Ti₃Ta₆MoW₂ [Immm] / PET-OMAD-S (machine-learned potential) / shear modulus (Hill average) 41.77 GPa / Young's modulus (Hill average) 115.7 GPa / highest zone-centre vibration of the computed cell 222.9 cm⁻¹ / energy of mixing from TiTa2Mo and TiTa2W in the Immm structure 0.883 meV/atom / Poisson's ratio (Hill average) 0.385 / longitudinal speed of sound in a polycrystal 4.001 km/s
Cd5Ag [P-6m2] / r²SCAN+rVV10 / volume 20 Å³ per atom
HgCd₃SSe₃ [Cm] / PBEsol / formation energy -0.5 eV per atom
CaHP [Pnma] / PBEsol / transverse speed of sound in a polycrystal 3.539 km/s / elastic Debye temperature 454.8 K
Cs₂BaCl₄ [I4/mmm] / r²SCAN+D4 / formation energy -2.5 eV per atom
InAl5Sb6 [P3m1], on the lattice of InGa5Sb6 / r2SCAN (remark: without LO-TO splitting) / highest zone-center phonon 334 cm⁻¹
Mg₂CaBN₃ [P6₃/mmc], biaxially strained by -1% in the (0001) plane / PBEsol / density of states within about 0.4 eV of the Fermi level 0.199 states/eV per atom / energy relative to the unstrained cell 1.673 meV/atom / mean in-plane stress, positive in tension -1.948 GPa
Pt₄Zn₃Al [I4/mmm] / optPBE-vdW (remark: without LO-TO splitting) / highest zone-center phonon 286 cm⁻¹
Pb₂CdSnSe₄ [R3m], uniaxial ε_[0001] = +1.6%, ε⊥ = 0 / MACE-MPA-0 (machine-learned potential) / energy relative to the unstrained cell 1.471 meV/atom / uniaxial stress, positive in tension 1.060 GPa
ScCoIr₂B₂ [Cccm], +2% equibiaxial strain in (010), other strain components zero / PBEsol / density of states within about 0.4 eV of the Fermi level 0.484 states/eV per atom / energy relative to the unstrained cell 17.02 meV/atom / mean in-plane stress, positive in tension 10.91 GPa
PbZn₄S₃Se₂ [C2/m] / HISS+SOC / theoretical band gap 0.8 eV
Ba₂Al₃GaO₈ [P1] / PBEsol / electron effective mass 0.42 electron masses
GaAl3 [Cmmm] / PBEsol+D3(BJ) / formation energy 0.0 eV per atom
Cs2SrCaI2Br4 [I4/mmm], on the lattice of Cs2SrMnI2Br4 / r2SCAN (remark: without LO-TO splitting) / highest zone-center phonon 246 cm⁻¹
HfMn₂S₆ [P3̄m1] / r²SCAN+rVV10 / formation energy -1.2 eV per atom
TaPd [P4/nmm], +3% equibiaxial strain in (001), other strain components zero / PET-OMat-S (machine-learned potential) / lowest optical phonon at the zone centre (negative if imaginary) 109.3 cm⁻¹
V₃Mo₂ [R3̄m], uniaxial ε_[0001] = -2.25%, ε⊥ = 0 / PBEsol (remark: without LO-TO splitting) / highest zone-center phonon 288 cm⁻¹
ruthenium tetroxide [I4̄2m], at p = 6 GPa / rVV10 (remark: without LO-TO splitting) / highest zone-center phonon 916 cm⁻¹
Ba2HFCl2 [P-4m2], on the lattice of Sr2HFCl2 / r2SCAN (remark: without LO-TO splitting) / highest zone-center phonon 968 cm⁻¹
Sc₂AuZnSi₂ [P6̄m2] / PBEsol (remark: without LO-TO splitting) / highest zone-center phonon 354 cm⁻¹
RbNa₂CuO₂ [I4mm], same cell size and shape as KNa₂CuO₂ / HSE06 / theoretical smallest direct gap 3.827 eV
YGaCO [R3̄m] / SOGGA / volume 13 Å³ per atom
InGa3P3Sb [P3m1], +0.8% biaxial strain in the (11-20) plane / r²SCAN+D3(BJ)-ATM+SOC / theoretical band gap 0.0 eV
Hf₂InAlC [P4/mmm] / PBEsol / elastic constant C33 222.2 GPa / elastic constant C44 80.14 GPa / Drude plasma energy (mean over directions) 4.817 eV / Drude plasma energy (in the basal plane) 4.733 eV / Drude plasma energy (along c) 4.981 eV / resistivity times mean free path, ρλ (mean over directions) 11.63 10⁻¹⁶ Ω m²
SrPtGe₂Si [I4mm] / HSE06 / theoretical band gap 0.0 eV
Ge₂In₂Te₅ [P3̄m1] / rVV10 / volume 31 Å³ per atom
ZnSbO2F [P21/m] / LDA / hole mass (harmonic mean over directions) 1.565 m_e
2H-chromium disulfide, strained +5.4% in shear between [112̄0] and [0001] / PET-MAD-S 1.6+D3(BJ) (machine-learned potential) / lowest optical phonon at the zone centre (negative if imaginary) 27.26 cm⁻¹
strontium peroxide [Immm], under uniaxial strain of +2% in the [100] direction / HSE06 / theoretical smallest direct gap 4.455 eV / energy relative to the unstrained cell 1.570 meV/atom / uniaxial stress, positive in tension 1.679 GPa
AgAuS [P2₁/m], biaxially strained by -2% in the (100) plane / rVV10 / theoretical smallest direct gap 0.562 eV
Ga₄BP₄Sb [R3m], at p = 12 GPa / r²SCAN+SOC / density of states within about 0.2 eV of the Fermi level 0.107 states/eV per atom
RbNaCdTe₂ [I4̄m2] / PBEsol / volume 34 Å³ per atom